First-principles data

crystal  system  functional  remark  energy of the transition state less that on the clean surface, both relative to the gas [eV]
SiH3N(CH3)2(ads) → SiH2N(CH3)2(ads) + H(ads) on Si-terminated CoSi2(111) at a Cp precoverage of 4.0 nm⁻²  1.49 nm² cell  RPBE//rev-vdW-DF2  the layer has a lower arrangement that the search missed; the saddle has no imaginary mode on a rigid slab; the layer rearranges into a higher form than its reference, and a lower one may exist; the clean surface was searched harder than the layer; it binds differently on the clean surface; the clean surface's cell may differ in width; the clean surface's value is doubtful  1.69
reaction Ru(Me-amd)2(CO)2* → Ru(CH3NC(CH3)NCH2)(Me-amd)(CO)2* + H* on Ru(0001) precovered with 15.7 Zn per nm²  1.59 nm² cell, Me-amd: N,N'-dimethylacetamidinate  rev-vdW-DF2  this method missed its lab check on clean surfaces' barriers; the clean surface was searched harder than the layer; it binds differently on the clean surface  5.02
elementary step Mo(C6H6)(CO)3* + O* ⟶ Mo(C6H6)(CO)2* + CO2* on O-precovered Mo(110) at 9.1 O per nm²  1.75 nm² cell  optB88-vdW//rev-vdW-DF2  the same calculation in rev-vdW-DF2 missed its lab check on clean surfaces' barriers; the barrier may be far too high, as the path may not begin at the reactant's lowest pose; the clean surface's cell may differ in width; the clean surface's value is doubtful  3.51
CH3OH* decomposition to CH3O* and H* on the (111) face of iridium carrying 1.9 acetylacetonate groups per square nanometer  1.61 nm² cell, acac: acetylacetonate  RPBE//rev-vdW-DF2  the barrier may be too high, as the path starts above the reactants' lowest state; the clean surface's cell may differ in width  -0.06